Crystal  Symmetry  System  Theory  net magnetic moment μ [μB per atom]
ferrous selenide (FeSe)  Cmme  (001) in-plane biaxial strain of +1.2%  rev-vdW-DF2  0.00